formula & symmetry & functional & remark & top optical phonon [cm⁻¹] \\
\hline
hexagonal YRu3AlP (yttrium ruthenium aluminum phosphide) & P-6m2 & PET-OMat-S (machine-learned potential) & without LO-TO splitting & 438 \\